Computed values

AgFe2Co3O8 (space group R3m) / PBE+U / max. atomic spin moment ms 4.240 μB
KBiHf2O6 (space group Fm-3m, #225) / HSEsol / calculated lowest direct bandgap 2.025 eV
Fe2SiO4 (space group Fmm2, #42), under +6.75% shear between [010] and [100] / DFT-PBE / magnetic moment 0.00 μB/atom
Lu2CoAl8 (space group P4/mmm, #123) / PET-OMAD-S (machine-learned potential) / volume per atom 17.0 Å^3/atom
ZrTi3Si8 (space group Amm2, #38) / DFT-PBEsol / volume per atom 14.5 Å^3/atom
GeSnSi4N8 (space group P1), -1.2% uniaxial strain along [100] / GFN1-xTB (tight binding) / electron effective mass 0.78 mₑ
Ga3Al2NAs4 (space group R3m, #160) / MACE-MPA-0 (machine-learned potential) / polycrystalline shear modulus in the Voigt-Reuss-Hill approximation 21.52 GPa / isotropic Young's modulus in the Voigt–Reuss–Hill (VRH) scheme 58.76 GPa / elastic stiffness constant C11 95.40 GPa / elastic stiffness constant C12 70.02 GPa / elastic stiffness constant C13 45.05 GPa / elastic stiffness constant C33 144.7 GPa
rocksalt AgF (space group Fm-3m, #225), uniaxial strain ε = -1.2% along [001] / TPSS / mean carrier speed at the Fermi energy 2.200 10⁵ m/s